DFT results

YGaTeO6 [P-31c], at 300 K; r2SCAN meta-GGA; a-axis lattice thermal conductivity 12 W/m·K; κ_lat (b axis) 12 W/m·K; c-axis lattice thermal conductivity 9.2 W/m·K
Zr4N3 [C2/m]; r2SCAN meta-GGA; average phonon frequency of the Zr atoms 195 cm⁻¹; average phonon frequency of the N atoms 478 cm⁻¹
Cu6Zn [R-3]; r2SCAN meta-GGA; Drude plasma frequency 9.2 eV; r.m.s. band velocity at the Fermi level 1.17 ×10⁶ m/s; logarithmic average phonon frequency ω_log 17 meV; Allen–Dynes root-mean-square phonon frequency ω2 20 meV; Eliashberg function moment 2∫ω α²F(ω) dω 63 meV²; λ-weighted median phonon energy 18 meV
La2SnO2S3 [Pnma]; r2SCAN meta-GGA (remark: without LO-TO splitting); highest phonon wavenumber at q = 0 (without LO–TO splitting) 519 cm⁻¹